Simulation summary

* ReCoB (rhenium cobalt boride) (Pnma): DFT (r2SCAN) reflectivity at 450 nm 54 %, reflectivity at 550 nm 62 %, reflectivity at 633 nm 65 %, reflectivity at 650 nm 65 %
* YbPtGe (ytterbium platinum germanide) (Pnma): DFT (r2SCAN) ε_2^inter(0.5 eV) 77, ε_2^inter(0.75 eV) 54, ε_2^inter(1 eV) 42, ε_2^inter(1.25 eV) 21, ε_2^inter(1.5 eV) 13, ε_2^inter(2 eV) 12
* ZnGa3Sn intermetallic (P21/m): DFT (r2SCAN) worst-axis resistivity scaling figure of merit ρ_0 × λ 17.7 ×10⁻¹⁶ Ω m²
* Ag(C6H4N2)2(NO3) (C2): r2SCAN+rVV10 nitrogen 2p occupation number per atom 3.0, occupied N 2p band center relative to the valence band maximum -5.03 eV, hydrogen 1s occupation number per atom 0.6, occupied H 1s band center relative to the valence band maximum -6.58 eV
* CsSrPuCl6 (cesium strontium plutonium chloride) (P-31c): r2SCAN+rVV10 shifted to the HSE06 gap refractive index at 589 nm (E ⊥ c) 1.58, n (E ∥ c, λ = 589 nm) 1.56
* CeAgPb intermetallic (P63mc): DFT (r2SCAN) Bader volume averaged over Ce sites 23.5 Å^3, Bader volume averaged over Ag sites 24.7 Å^3, Bader volume averaged over Pb sites 32.2 Å^3
* Ba2CeZnSe5 (barium cerium zinc selenide) (Cmc21): r2SCAN+rVV10 ΔH_f -1.89 eV per atom
* TaMn3 intermetallic (R-3m): DFT (r2SCAN) ΔH_f 0.07 eV per atom